We ran DFT-PBEsol on Pu2O2S (P-3m1) (+1.6% uniaxial strain along [0001]) and found that its magnetic moment per atom is 2.00 μB per atom.

We ran DFT-PBEsol on NbCu3Al intermetallic (Cmcm) (+0.75% uniaxial strain along [001]) and found that its N(E) within ~0.2 eV of E_F is 0.456 states/eV per atom, its strain energy E_s is 0.219 meV/atom and its uniaxial stress (tension positive) is 0.714 GPa.

When platinum nickel sulfide (Pt3NiS8) (R-3m) (+0.8% biaxial strain in the (10-10) plane) is calculated with HSE06+D3, the calculated energy gap is 0.88 eV.

When C4Br4S3 (P-1) is calculated with r2SCAN+rVV10 (remark: doubtful), the hole effective mass m_h* harmonically averaged over directions is 2.750 m_0.

When RuPt8 intermetallic (I4/mmm) is calculated with DFT (LDA), the N(E) within ~0.2 eV of E_F is 1.804 states/eV per atom.

When Fe2Pt3Mn2 intermetallic (C2/m) is calculated with DFT-PBEsol (remark: not the ground state), the N(E) within ~0.2 eV of E_F is 0.842 states/eV per atom, the near-E_F spin polarization is 1.51 % and the largest local spin magnetic moment μ_spin is 3.472 μ_B.

We ran rev-vdW-DF2 on platinum niobium selenide (PtNb2Se6) (C2/m) (+1.6% biaxial strain in the (010) plane) and found that its N(E) within ~0.2 eV of E_F is 0.211 states/eV per atom, its strain energy E_s is 3.163 meV/atom and its average of the two in-plane principal stresses (tension taken as positive) is 1.514 GPa.

We ran DFT-PBEsol on Ca4TiSiO8 (Cmmm) (remark: doubtful) and found that its hole effective mass m_h* harmonically averaged over directions is 1.315 m_0.